Calculated properties

We ran scalar-relativistic LDA on a two-atom system of uncharged Tc and Os in free space (ΔE = E_pair − ΣE_atom, lowest electronic state identified) (remark: not checked against measurements) and found that its pair potential V(r) at r = 0.35 Å is 10840.5 eV, its pair potential V(r) at r = 0.4 Å is 7426.1 eV, its pair potential V(r) at r = 0.45 Å is 5163.3 eV, its pair potential V(r) at r = 0.5 Å is 3642.5 eV, its pair potential V(r) at r = 0.6 Å is 1952.3 eV and its pair potential V(r) at r = 0.7 Å is 1116.9 eV. We ran scalar-relativistic Hartree-Fock on a two-atom system of uncharged O and Bi in free space (ΔE = E_pair − ΣE_atom, lowest electronic state identified) (remark: not checked against measurements) and found that its pair potential V(r) at r = 0.2 Å is 10450.6 eV, its pair potential V(r) at r = 0.25 Å is 6509.1 eV, its pair potential V(r) at r = 0.3 Å is 4214.7 eV, its pair potential V(r) at r = 0.35 Å is 2852.9 eV, its pair potential V(r) at r = 0.4 Å is 2008.7 eV and its pair potential V(r) at r = 0.45 Å is 1453.9 eV. We ran scalar-relativistic CCSD(T) on a two-atom system of uncharged Cd and Ba in free space (ΔE = E_pair − ΣE_atom, lowest electronic state identified) (remark: not checked against measurements) and found that its pair potential V(r) at r = 1.1 Å is 192.5 eV, its pair potential V(r) at r = 1.2 Å is 126.7 eV, its pair potential V(r) at r = 1.3 Å is 85.50 eV, its pair potential V(r) at r = 1.4 Å is 58.89 eV, its pair potential V(r) at r = 1.5 Å is 41.26 eV and its pair potential V(r) at r = 1.6 Å is 29.32 eV. We ran scalar-relativistic LDA on a two-atom system of uncharged Te and La in free space (ΔE = E_pair − ΣE_atom, lowest electronic state identified) (remark: not checked against measurements) and found that its pair potential V(r) at r = 0.35 Å is 10392.3 eV, its pair potential V(r) at r = 0.4 Å is 7207.1 eV, its pair potential V(r) at r = 0.45 Å is 5148.2 eV, its pair potential V(r) at r = 0.5 Å is 3752.2 eV, its pair potential V(r) at r = 0.6 Å is 2047.1 eV and its pair potential V(r) at r = 0.7 Å is 1228.8 eV. When a two-atom system of uncharged Zr and Pt in free space (ΔE = E_pair − ΣE_atom, lowest electronic state identified) is calculated with scalar-relativistic LDA (remark: not checked against measurements), the pair potential V(r) at r = 0.35 Å is 10467.2 eV, the pair potential V(r) at r = 0.4 Å is 7195.0 eV, the pair potential V(r) at r = 0.45 Å is 5032.9 eV, the pair potential V(r) at r = 0.5 Å is 3562.1 eV, the pair potential V(r) at r = 0.6 Å is 1914.1 eV and the pair potential V(r) at r = 0.7 Å is 1105.3 eV. When a two-atom system of uncharged B and As in free space (ΔE = E_pair − ΣE_atom, lowest electronic state identified) is calculated with scalar-relativistic Hartree-Fock (remark: not checked against measurements), the pair potential V(r) at r = 0.1 Å is 11473.3 eV, the pair potential V(r) at r = 0.125 Å is 7945.8 eV, the pair potential V(r) at r = 0.15 Å is 5737.4 eV, the pair potential V(r) at r = 0.2 Å is 3259.9 eV, the pair potential V(r) at r = 0.25 Å is 2035.0 eV and the pair potential V(r) at r = 0.3 Å is 1372.5 eV. We ran scalar-relativistic MP2 on an isolated pair of neutral O and As atoms (lowest electronic state found, relative to the separate atoms) (remark: not checked against measurements) and found that its pair potential V(r) at r = 1 Å is 33.10 eV, its pair potential V(r) at r = 1.1 Å is 15.59 eV, its pair potential V(r) at r = 1.2 Å is 5.434 eV, its pair potential V(r) at r = 1.3 Å is -0.251 eV and its pair potential V(r) at r = 1.4 Å is -3.249 eV. We ran scalar-relativistic r²SCAN on an isolated pair of neutral Ta and Bi atoms (lowest electronic state found, relative to the separate atoms) (remark: not checked against measurements) and found that its pair potential V(r) at r = 1 Å is 353.0 eV and its pair potential V(r) at r = 1.1 Å is 228.3 eV. When a two-atom system of uncharged Al and Hg in free space (ΔE = E_pair − ΣE_atom, lowest electronic state identified) is calculated with scalar-relativistic MP2 (remark: not checked against measurements), the pair potential V(r) at r = 1.2 Å is 55.02 eV, the pair potential V(r) at r = 1.3 Å is 36.37 eV, the pair potential V(r) at r = 1.4 Å is 24.18 eV, the pair potential V(r) at r = 1.5 Å is 16.15 eV, the pair potential V(r) at r = 1.6 Å is 10.78 eV and the pair potential V(r) at r = 1.8 Å is 4.710 eV. We ran scalar-relativistic CCSD(T) on a two-atom system of uncharged Br and Hg in free space (ΔE = E_pair − ΣE_atom, lowest electronic state identified) (remark: not checked against measurements) and found that its pair potential V(r) at r = 0.5 Å is 3323.8 eV, its pair potential V(r) at r = 0.6 Å is 1772.9 eV, its pair potential V(r) at r = 0.7 Å is 1027.3 eV, its pair potential V(r) at r = 0.8 Å is 624.0 eV, its pair potential V(r) at r = 0.9 Å is 384.4 eV and its pair potential V(r) at r = 1 Å is 239.1 eV. We ran scalar-relativistic MP2 on a two-atom system of uncharged Cs and Re in free space (ΔE = E_pair − ΣE_atom, lowest electronic state identified) (remark: not checked against measurements) and found that its pair potential V(r) at r = 1.1 Å is 213.9 eV. We ran scalar-relativistic Hartree-Fock on a system of two uncharged Os atoms in free space (ΔE = E_pair − ΣE_atom, lowest electronic state identified) (remark: not checked against measurements) and found that its pair potential V(r) at r = 0.45 Å is 7598.3 eV, its pair potential V(r) at r = 0.5 Å is 5337.7 eV, its pair potential V(r) at r = 0.6 Å is 2694.7 eV, its pair potential V(r) at r = 0.7 Å is 1472.3 eV, its pair potential V(r) at r = 0.8 Å is 840.4 eV and its pair potential V(r) at r = 0.9 Å is 492.6 eV. We ran scalar-relativistic MP2 on a two-atom system of uncharged Li and Ni in free space (ΔE = E_pair − ΣE_atom, lowest electronic state identified) (remark: not checked against measurements) and found that its pair potential V(r) at r = 1.8 Å is -1.209 eV. We ran scalar-relativistic r²SCAN on a two-atom system of uncharged In and Te in free space (ΔE = E_pair − ΣE_atom, lowest electronic state identified) (remark: not checked against measurements) and found that its pair potential V(r) at r = 0.8 Å is 725.2 eV, its pair potential V(r) at r = 0.9 Å is 463.5 eV, its pair potential V(r) at r = 1 Å is 293.9 eV, its pair potential V(r) at r = 1.1 Å is 186.7 eV, its pair potential V(r) at r = 1.2 Å is 119.6 eV and its pair potential V(r) at r = 1.3 Å is 77.46 eV. We ran scalar-relativistic MP2 on a two-atom system of uncharged Kr and Xe in free space (ΔE = E_pair − ΣE_atom, lowest electronic state identified) (remark: the same calculation in r2SCAN missed its lab check on noble gases' repulsion below 80 eV) and found that its pair potential V(r) at r = 1.1 Å is 180.4 eV, its pair potential V(r) at r = 1.2 Å is 128.0 eV, its pair potential V(r) at r = 1.3 Å is 91.53 eV, its pair potential V(r) at r = 1.4 Å is 65.99 eV, its pair potential V(r) at r = 1.5 Å is 48.42 eV and its pair potential V(r) at r = 1.6 Å is 36.29 eV. When a two-atom system of uncharged Ca and Kr in free space (ΔE = E_pair − ΣE_atom, lowest electronic state identified) is calculated with scalar-relativistic MP2 (remark: not checked against measurements), the pair potential V(r) at r = 2.8 Å is 0.516 eV, the pair potential V(r) at r = 3 Å is 0.341 eV, the pair potential V(r) at r = 3.25 Å is 0.205 eV, the pair potential V(r) at r = 3.5 Å is 0.116 eV, the pair potential V(r) at r = 3.75 Å is 0.059 eV and the pair potential V(r) at r = 4 Å is 0.022 eV. We ran scalar-relativistic ωB97M-V on an isolated pair of neutral Co and Se atoms (lowest electronic state found, relative to the separate atoms) (remark: not checked against measurements) and found that its pair potential V(r) at r = 0.6 Å is 815.8 eV, its pair potential V(r) at r = 0.7 Å is 475.5 eV, its pair potential V(r) at r = 0.8 Å is 282.1 eV, its pair potential V(r) at r = 0.9 Å is 167.9 eV, its pair potential V(r) at r = 1 Å is 100.0 eV and its pair potential V(r) at r = 1.1 Å is 60.62 eV. When a two-atom system of uncharged As and Ru in free space (ΔE = E_pair − ΣE_atom, lowest electronic state identified) is calculated with scalar-relativistic MP2 (remark: not checked against measurements), the pair potential V(r) at r = 1.8 Å is -1.834 eV. When a two-atom system of uncharged Be and Al in free space (ΔE = E_pair − ΣE_atom, lowest electronic state identified) is calculated with scalar-relativistic PBE0 (remark: not checked against measurements), the pair potential V(r) at r = 0.05 Å is 10732.4 eV, the pair potential V(r) at r = 0.07 Å is 6874.7 eV, the pair potential V(r) at r = 0.1 Å is 4113.7 eV, the pair potential V(r) at r = 0.125 Å is 2896.1 eV, the pair potential V(r) at r = 0.15 Å is 2134.1 eV and the pair potential V(r) at r = 0.2 Å is 1283.2 eV. We ran scalar-relativistic r²SCAN on a two-atom system of uncharged Br and Te in free space (ΔE = E_pair − ΣE_atom, lowest electronic state identified) (remark: not checked against measurements) and found that its pair potential V(r) at r = 0.3 Å is 10716.0 eV, its pair potential V(r) at r = 0.35 Å is 7305.7 eV, its pair potential V(r) at r = 0.4 Å is 5111.6 eV, its pair potential V(r) at r = 0.45 Å is 3605.4 eV, its pair potential V(r) at r = 0.5 Å is 2628.2 eV and its pair potential V(r) at r = 0.6 Å is 1505.7 eV. We ran scalar-relativistic PBE0 on a two-atom system of uncharged Li and Ag in free space (ΔE = E_pair − ΣE_atom, lowest electronic state identified) (remark: not checked against measurements) and found that its pair potential V(r) at r = 0.35 Å is 832.7 eV, its pair potential V(r) at r = 0.4 Å is 584.1 eV, its pair potential V(r) at r = 0.45 Å is 420.2 eV, its pair potential V(r) at r = 0.5 Å is 309.9 eV, its pair potential V(r) at r = 0.6 Å is 179.9 eV and its pair potential V(r) at r = 0.7 Å is 110.3 eV. We ran scalar-relativistic r²SCAN on a two-atom system of uncharged Ne and Ca in free space (ΔE = E_pair − ΣE_atom, lowest electronic state identified) (remark: not checked against measurements) and found that its pair potential V(r) at r = 1.5 Å is 6.672 eV, its pair potential V(r) at r = 1.6 Å is 4.330 eV, its pair potential V(r) at r = 1.8 Å is 1.848 eV, its pair potential V(r) at r = 2 Å is 0.851 eV, its pair potential V(r) at r = 2.2 Å is 0.458 eV and its pair potential V(r) at r = 2.4 Å is 0.293 eV. We ran scalar-relativistic CCSD(T) on an isolated pair of neutral N and Lu atoms (lowest electronic state found, relative to the separate atoms) (remark: not checked against measurements) and found that its pair potential V(r) at r = 1.6 Å is -2.111 eV. We ran scalar-relativistic PBE0 on a two-atom system of uncharged Ca and As in free space (ΔE = E_pair − ΣE_atom, lowest electronic state identified) (remark: not checked against measurements) and found that its pair potential V(r) at r = 0.5 Å is 1209.7 eV, its pair potential V(r) at r = 0.6 Å is 666.2 eV, its pair potential V(r) at r = 0.7 Å is 403.0 eV, its pair potential V(r) at r = 0.8 Å is 260.1 eV, its pair potential V(r) at r = 0.9 Å is 171.7 eV and its pair potential V(r) at r = 1 Å is 113.4 eV.